Task: estimate the r2SCAN result for B2 PdBe (space group Pm-3m, No. 221) (geometry optimized at the r²SCAN level) (remark: the lattice has imaginary phonons at 295 K in one or more functionals).
Answer: areal ballistic conductance for transport normal to the (001) plane 0.932 ×10¹⁵ S/m², areal ballistic conductance for transport normal to the (110) plane 0.925 ×10¹⁵ S/m² and areal ballistic conductance for transport normal to the (111) plane 0.961 ×10¹⁵ S/m²

Q: What does LAK give for LaB2C2 (space group P4/mbm) (r2SCAN structure)?
A: The areal ballistic conductance for transport normal to the (001) plane is 0.325 ×10¹⁵ S/m², the areal ballistic conductance for transport normal to the (100) plane is 0.473 ×10¹⁵ S/m², the areal ballistic conductance for transport normal to the (110) plane is 0.478 ×10¹⁵ S/m², the areal ballistic conductance for transport normal to the (101) plane is 0.383 ×10¹⁵ S/m² and the areal ballistic conductance for transport normal to the (111) plane is 0.404 ×10¹⁵ S/m².

Task: estimate the PBEsol result for filled beta-Mn-type Mo3Ni2N (geometry optimized at the r²SCAN level).
Answer: areal ballistic conductance for transport normal to the (001) plane 0.203 ×10¹⁵ S/m², areal ballistic conductance for transport normal to the (110) plane 0.188 ×10¹⁵ S/m² and areal ballistic conductance for transport normal to the (111) plane 0.196 ×10¹⁵ S/m²

Q: What does r²SCAN with spin–orbit coupling give for ScOsB2 (space group Pnma) (r2SCAN structure, axes b < a < c)?
A: The areal ballistic conductance for transport normal to the (111) plane is 0.189 ×10¹⁵ S/m².

Q: What does HSE06 give for titanium monoboride (space group Pnma, No. 62) (r²SCAN geometry, b < c < a setting)?
A: The areal ballistic conductance for transport normal to the (111) plane is 0.845 ×10¹⁵ S/m².

Task: estimate the r2SCAN result for SrAu5 (space group P6/mmm, No. 191) (remark: not checked against measurements).
Answer: areal ballistic conductance for transport normal to the (0001) plane 0.713 ×10¹⁵ S/m², areal ballistic conductance for transport normal to the (10-10) plane 0.470 ×10¹⁵ S/m², areal ballistic conductance for transport normal to the (11-20) plane 0.488 ×10¹⁵ S/m², areal ballistic conductance for transport normal to the (10-11) plane 0.654 ×10¹⁵ S/m² and ballistic conductance per area, mean over all planes 0.580 ×10¹⁵ S/m²

Task: estimate the r2SCAN result for SrPd2Ge2 (space group I4/mmm) (r2SCAN structure).
Answer: areal ballistic conductance for transport normal to the (001) plane 0.614 ×10¹⁵ S/m², areal ballistic conductance for transport normal to the (100) plane 0.684 ×10¹⁵ S/m², areal ballistic conductance for transport normal to the (110) plane 0.657 ×10¹⁵ S/m², areal ballistic conductance for transport normal to the (101) plane 0.686 ×10¹⁵ S/m² and areal ballistic conductance for transport normal to the (111) plane 0.670 ×10¹⁵ S/m²

Task: estimate the HSE06 result for α-molybdenum disilicide (remark: not checked against measurements).
Answer: areal ballistic conductance for transport normal to the (001) plane 0.0920 ×10¹⁵ S/m², areal ballistic conductance for transport normal to the (100) plane 0.0914 ×10¹⁵ S/m², areal ballistic conductance for transport normal to the (110) plane 0.0961 ×10¹⁵ S/m², areal ballistic conductance for transport normal to the (101) plane 0.103 ×10¹⁵ S/m², areal ballistic conductance for transport normal to the (111) plane 0.101 ×10¹⁵ S/m² and ballistic conductance per area, mean over all planes 0.103 ×10¹⁵ S/m²